With DFT-r2SCAN, we obtain for Li₃ScC₄ (Immm) a ρ of 1.99 g/cm3, a cohesion energy of 4.85 eV/atom and a N(E_F) of 0.364 per eV per atom.
With DFT-r2SCAN, we obtain for BaAu₃Ga (P4/nmm) a ρ of 11.18 g/cm3, a formation energy with respect to competing phases of -9 meV/atom, a cohesion energy of 3.67 eV/atom and a N(E_F) of 0.23 per eV per atom.
Calculations on CaLaBe₄Si₄ (P4/mmm) with DFT-r2SCAN yield a ρ of 3.48 g/cm3, a formation energy with respect to competing phases of 66 meV/atom, a cohesion energy of 4.29 eV/atom and a N(E_F) of 0.28 per eV per atom.
With r2SCAN+rVV10, we obtain for Cs2Ti3O7 (P21/c) a ρ of 3.59 g/cm3 and a cohesion energy of 6.01 eV/atom.